Computed values

With r²SCAN, we obtain for interstitial Mg in Al8SbAs7 in F-43m (an ordered alloy) (remark: the guest may have taken a host atom's site) a Bader charge of the Mg atom (defect charge 0) of 1.58 e.